First-principles data

Compound, System, Method, Remark, Initial-state O 1s core-level shift (CLS) from the mean O binding energy in the defect-free film [eV], "ΔEB(O 1s, initial state) with respect to the same site in the defect-free cell [eV]"
a-In–Ga–Zn–O with cation ratio In:Ga:Zn = 10:1:1, "O atom (neighbours Ga at 2.06 Å (which has 4 O), In at 2.18 Å (5 O), In at 2.18 Å (6 O), In at 2.21 Å (6 O); 3.72 Å from the defect) at an O vacancy holding one H (charge -1; as H on metal; the missing O was bonded to 4 In; nearest metals In at 2.0 Å, In at 2.5 Å, In at 2.5 Å, Ga at 2.7 Å and In at 3.2 Å)", r²SCAN, "not checked against measurements; a learned potential made the glass; it may ionize in a larger cell; metals trap two of the electrons, and in HSE06 such forms are almost never as stable as charge +1; includes a lasting rearrangement of the glass; without the cell's charged background, about 0.2 eV higher per unit of positive charge; with the core hole its sign may differ", 0.55, 0.56
amorphous In-Ga-O with In:Ga = 2:1, "O atom (bonded to 3 Ga; 3.73 Å from the defect) at interstitial H (charge +1; as a hydroxyl; nearest metals Ga at 2.4 Å, In at 2.6 Å, Ga at 2.7 Å, In at 2.7 Å and Ga at 2.8 Å)", r²SCAN, "not checked against measurements; a learned potential made the glass; without the cell's charged background, about 0.2 eV higher per unit of positive charge; with the core hole its sign may differ", 0.42, 0.29
a-In–Ga–Zn–O with cation ratio In:Ga:Zn = 1:2:1, "O atom (bonded to 3 In and 1 Ga; 3.98 Å from the defect) at an O vacancy with one H 3.9 Å away (charge -1; as H on metal; the missing O was bonded to 2 Ga and 1 Zn; the metals nearest to the vacant site are Ga at 1.3 Å, Ga at 2.1 Å, In at 2.1 Å, Ga at 3.3 Å and Ga at 3.4 Å)", r²SCAN, "not checked against measurements; a learned potential made the glass; metals trap two of the electrons, and in HSE06 such forms are almost never as stable as charge +1; without the cell's charged background, about 0.2 eV higher per unit of positive charge; with the core hole its sign may differ", -0.08, -0.06
amorphous InGaZnO4, "O atom (bonded to 2 In and 1 Ga; 3.07 Å from the defect) at interstitial H (charge -1; as a hydroxyl; nearest metals Ga at 2.6 Å, Ga at 2.7 Å, In at 2.9 Å, Ga at 3.0 Å and Ga at 3.4 Å)", r²SCAN, "not checked against measurements; a learned potential made the glass; metals trap two of the electrons, and in HSE06 such forms are almost never as stable as charge +1; includes a lasting rearrangement of the glass; without the cell's charged background, about 0.2 eV higher per unit of positive charge; with the core hole its sign may differ", -0.26, 0.11
amorphous In-Zn-O with In:Zn = 2:1, "O atom (bonded to 2 In and 2 Zn; 2.62 Å from the defect) at interstitial H (charge -1; as H on metal; nearest metals Zn at 1.9 Å, In at 2.0 Å, Zn at 2.1 Å, Zn at 2.8 Å and In at 3.3 Å)", r²SCAN, "not checked against measurements; a learned potential made the glass; usually not the lowest form at this charge; without the cell's charged background, about 0.2 eV higher per unit of positive charge; with the core hole its sign may differ", 0.09, -0.37
a-In–Ga–Zn–O with cation ratio In:Ga:Zn = 2:1:3, "O atom (bonded to 4 In; 2.80 Å from the defect) at interstitial H (charge +1; as a hydroxyl; nearest metals Zn at 2.4 Å, In at 2.7 Å, In at 2.7 Å, Zn at 2.9 Å and Zn at 3.0 Å)", r²SCAN, "not checked against measurements; a learned potential made the glass; without the cell's charged background, about 0.2 eV higher per unit of positive charge; with the core hole its sign may differ", -0.04, 0.20
amorphous In-Zn-O with In:Zn = 1:2, "O atom (bonded to 3 In and 1 Zn; to 2 In and 2 Zn without the defect; 2.03 Å from the defect) at an O vacancy (charge 0; the missing O was bonded to 1 In and 3 Zn; nearest metals Zn at 1.6 Å, In at 1.6 Å, Zn at 2.2 Å, Zn at 2.8 Å and In at 3.3 Å)", r²SCAN, not checked against measurements; a learned potential made the glass; it may ionize in a larger cell; with the core hole its sign may differ, 0.07, 0.19
amorphous In2O3, "O atom (bonded to 3 In; 3.34 Å from the defect) at an O vacancy (charge 0; the missing O was bonded to 4 In; nearest metals In at 2.0 Å, In at 2.2 Å, In at 2.5 Å, In at 2.5 Å and In at 3.4 Å)", r²SCAN, not checked against measurements; a learned potential made the glass; it may ionize in a larger cell; with the core hole its sign may differ, -0.19, 0.41
amorphous In-Ga-Zn oxide (In:Ga:Zn = 3:1:1), "O atom (bonded to 2 In and 1 Ga; 3.06 Å from the defect) at an O vacancy with one H 3.6 Å away (charge -1; as H on metal; the missing O was bonded to 3 In; the metals nearest to the vacant site are Ga at 1.7 Å, In at 1.7 Å, In at 2.3 Å, In at 3.1 Å and In at 3.1 Å)", r²SCAN, "not checked against measurements; a learned potential made the glass; it may ionize in a larger cell; metals trap two of the electrons, and in HSE06 such forms are almost never as stable as charge +1; without the cell's charged background, about 0.2 eV higher per unit of positive charge; with the core hole its sign may differ", 0.31, -0.14
a-In–Ga–Zn–O with cation ratio In:Ga:Zn = 3:2:1, "O atom (bonded to 2 Ga and 1 Zn; 3.80 Å from the defect) at interstitial H (charge +1; as a hydroxyl; nearest metals In at 2.6 Å, In at 2.6 Å, Ga at 2.6 Å, Ga at 2.7 Å and In at 3.0 Å)", r²SCAN, "not checked against measurements; a learned potential made the glass; without the cell's charged background, about 0.2 eV higher per unit of positive charge; with the core hole its sign may differ", 0.23, 0.10
a-In–Ga–Zn–O with cation ratio In:Ga:Zn = 2:3:1, "O atom (bonded to 3 Ga and 1 Zn; to 3 Ga without the defect; 2.72 Å from the defect) at an O vacancy (charge +2; the missing O was bonded to 1 In, 1 Ga and 1 Zn; nearest metals Zn at 2.3 Å, In at 2.4 Å, Ga at 2.6 Å, In at 3.0 Å and In at 3.2 Å)", r²SCAN, "not checked against measurements; a learned potential made the glass; includes a lasting rearrangement of the glass; without the cell's charged background, about 0.2 eV higher per unit of positive charge; with the core hole its sign may differ", 1.19, 0.53
amorphous In-Ga-O with In:Ga = 1:2, "O atom (bonded to 3 Ga; 3.82 Å from the defect) at an O vacancy (charge 0; the missing O was bonded to 3 Ga; nearest metals Ga at 1.5 Å, In at 2.2 Å, Ga at 2.8 Å, Ga at 2.9 Å and Ga at 3.4 Å)", r²SCAN, not checked against measurements; a learned potential made the glass; with the core hole its sign may differ, 0.60, 0.43
amorphous In-Zn oxide (In:Zn = 1:3), "O atom (bonded to 1 In and 3 Zn; 3.28 Å from the defect) at an O vacancy (charge +2; the missing O was bonded to 1 In and 3 Zn; nearest metals Zn at 2.2 Å, Zn at 2.2 Å, In at 2.6 Å, Zn at 2.6 Å and Zn at 3.5 Å)", r²SCAN, "not checked against measurements; a learned potential made the glass; without the cell's charged background, about 0.2 eV higher per unit of positive charge; with the core hole its sign may differ", 0.24, 0.35
amorphous Ga-Zn-O with Ga:Zn = 1:1, "O atom (bonded to 1 Ga and 3 Zn; to 1 Ga and 2 Zn without the defect; 2.91 Å from the defect) at interstitial H (charge -1; as H on metal; nearest metals Zn at 1.6 Å, Zn at 1.8 Å, Ga at 3.1 Å, Ga at 3.2 Å and Zn at 3.3 Å)", r²SCAN, "not checked against measurements; a learned potential made the glass; usually not the lowest form at this charge; without the cell's charged background, about 0.2 eV higher per unit of positive charge; with the core hole its sign may differ", 0.07, 0.01
non-crystalline Ga₂O₃, "O atom (bonded to 3 Ga; 2.91 Å from the defect) at interstitial H (charge +1; as a hydroxyl; nearest metals Ga at 2.4 Å, Ga at 2.5 Å, Ga at 3.0 Å, Ga at 3.1 Å and Ga at 3.2 Å)", r²SCAN, "not checked against measurements; a learned potential made the glass; without the cell's charged background, about 0.2 eV higher per unit of positive charge; with the core hole its sign may differ", 0.76, 0.17
amorphous In-Ga oxide (In:Ga = 3:1), "O atom (bonded to 4 In; 2.52 Å from the defect) at interstitial H (charge -1; as H on metal; nearest metals In at 1.9 Å, In at 2.0 Å, Ga at 2.7 Å, In at 3.2 Å and In at 3.2 Å)", r²SCAN, "not checked against measurements; a learned potential made the glass; usually not the lowest form at this charge; includes a lasting rearrangement of the glass; without the cell's charged background, about 0.2 eV higher per unit of positive charge; with the core hole its sign may differ", -0.37, -0.04
a-In–Ga–Zn–O with cation ratio In:Ga:Zn = 1:3:2, "O atom (bonded to 1 In, 1 Ga and 2 Zn; 2.87 Å from the defect) at interstitial H (charge +1; as a hydroxyl; nearest metals Ga at 2.4 Å, In at 2.5 Å, In at 2.5 Å, Zn at 2.7 Å and Ga at 2.9 Å)", r²SCAN, "not checked against measurements; a learned potential made the glass; without the cell's charged background, about 0.2 eV higher per unit of positive charge; with the core hole its sign may differ", 0.11, 0.04
a-In–Ga–Zn–O with cation ratio In:Ga:Zn = 3:1:2, "O atom (bonded to 1 In and 2 Ga; 3.89 Å from the defect) at an O vacancy holding two H (charge 0; as two H on metals; the missing O was bonded to 4 In; nearest metals In at 2.1 Å, In at 2.2 Å, In at 2.5 Å, In at 2.5 Å and Ga at 3.6 Å)", r²SCAN, not checked against measurements; a learned potential made the glass; with the core hole its sign may differ, 0.21, 0.09
amorphous In-Zn oxide (In:Zn = 1:5), "O atom (bonded to 4 Zn; 2.76 Å from the defect) at an O vacancy holding one H (charge -1; as H on metal; the missing O was bonded to 2 In and 2 Zn; nearest metals Zn at 1.8 Å, Zn at 2.0 Å, In at 2.3 Å, In at 2.7 Å and Zn at 3.4 Å)", r²SCAN, "not checked against measurements; a learned potential made the glass; it may ionize in a larger cell; metals trap two of the electrons, and in HSE06 such forms are almost never as stable as charge +1; without the cell's charged background, about 0.2 eV higher per unit of positive charge; with the core hole its sign may differ", -0.35, -0.01
amorphous In-Ga-Zn oxide (In:Ga:Zn = 2:1:1), "O atom (bonded to 3 In and 1 Ga; 2.48 Å from the defect) at an O vacancy with one H 3.4 Å away (charge -1; as H on metal; the missing O was bonded to 3 In and 1 Zn; the metals nearest to the vacant site are Ga at 1.6 Å, In at 1.7 Å, In at 2.4 Å, Zn at 3.0 Å and In at 3.6 Å)", r²SCAN, "not checked against measurements; a learned potential made the glass; metals trap two of the electrons, and in HSE06 such forms are almost never as stable as charge +1; without the cell's charged background, about 0.2 eV higher per unit of positive charge; with the core hole its sign may differ", 0.17, 0.35
amorphous In-Zn-O with In:Zn = 5:1, "O atom (neighbours Zn at 2.06 Å (which has 5 O), In at 2.07 Å (5 O), In at 2.13 Å (5 O), In at 2.52 Å (4 O); 3.06 Å from the defect) at an O vacancy holding one H (charge -1; as H on metal; the missing O was bonded to 4 In; nearest metals In at 1.9 Å, In at 2.0 Å, In at 2.3 Å, In at 2.9 Å and Zn at 3.7 Å)", r²SCAN, "not checked against measurements; a learned potential made the glass; it may ionize in a larger cell; metals trap two of the electrons, and in HSE06 such forms are almost never as stable as charge +1; without the cell's charged background, about 0.2 eV higher per unit of positive charge; with the core hole its sign may differ", -0.31, -0.48
a-In–Ga–Zn–O with cation ratio In:Ga:Zn = 1:4:1, "O atom (bonded to 3 Ga; 3.06 Å from the defect) at an O vacancy (charge 0; the missing O was bonded to 1 In and 3 Ga; nearest metals Ga at 1.5 Å, Ga at 2.0 Å, Ga at 2.4 Å, In at 2.5 Å and Ga at 3.2 Å)", r²SCAN, not checked against measurements; a learned potential made the glass; with the core hole its sign may differ, 0.64, 0.14
amorphous In-Zn oxide (In:Zn = 1:1), "O atom (bonded to 1 In and 3 Zn; 3.13 Å from the defect) at an O vacancy (charge 0; the missing O was bonded to 4 In; nearest metals In at 1.4 Å, In at 2.0 Å, In at 2.4 Å, In at 2.5 Å and Zn at 3.3 Å)", r²SCAN, not checked against measurements; a learned potential made the glass; with the core hole its sign may differ, -0.04, -0.10
amorphous In-Ga-O with In:Ga = 1:5, "O atom (bonded to 3 Ga; 2.87 Å from the defect) at an O vacancy holding one H (charge +1; as H on metal; the missing O was bonded to 3 Ga; nearest metals Ga at 1.9 Å, Ga at 2.1 Å, Ga at 2.4 Å, Ga at 3.4 Å and Ga at 3.6 Å)", r²SCAN, "not checked against measurements; a learned potential made the glass; includes a lasting rearrangement of the glass; without the cell's charged background, about 0.2 eV higher per unit of positive charge; with the core hole its sign may differ", -0.28, 0.34